First-principles data

Within PBE0-D3(BJ), the gas-phase reaction SiI3N(CH3)2 → SiIN(CH3)2 + I2 (remark: not checked against measurements) is found to have a 298 K enthalpy of reaction of 275.1 kJ mol⁻¹ and a reaction entropy change, ΔSr, at 298 K and 1 bar of 157 J/(mol K).
the gas-phase ligand exchange Ru(C2H5)Cp(CO)2 + SiCl4 → RuCpCl(CO)2 + SiCl3CH2CH3 was studied in r²SCAN-D4//ωB97X-D3(BJ) (remark: not checked against measurements), where its H(products) − H(reactants) at 298 K equals -17.4 kJ mol⁻¹.